r2SCAN+rVV10 predicts that the etch step *Al + *NH2 + HF(g) + H2O(g) → *Al-F + H2O(g) + NH3(g) (HF turning NH2 into NH3, with H2O as the proton's relay) on AlN(10-10) facet whose top Al atoms each carry one NH2 and whose top N atoms each carry one H (0.93 nm² cell) has an equilibrium length of the product's new Al-F bond of 1.69 angstrom.